Computed values

anatase TiO₂ supercell of 16 formula units with 1 Ti replaced by In and 1 H added interstitially, lowest arrangement found, stress-free, space group Pm / r2SCAN+rVV10 (remark: not checked against measurements) / effective coordination number of In 5.8 / largest displacement of In from its ideal site 0.03 Å / largest displacement of O from its ideal site 0.39 Å / mean bond length of H 0.976 Å / shortest bond of H 0.976 Å / effective coordination number of H 1